DFT results

rev-vdW-DF2 run on Ni(111) (clean surface), ordered monolayer of the thiol C12H23F3S (R-SH → RS* + ½ H2, R = 12,12,12-trifluorododecyl), molecular coverage 4.81 nm⁻², 1 per periodic cell (remark: not checked against measurements; uncertain by about 0.2 μB) finished: change in the ferromagnetic slab's spin magnetic moment on monolayer formation = -0.5 μB per molecule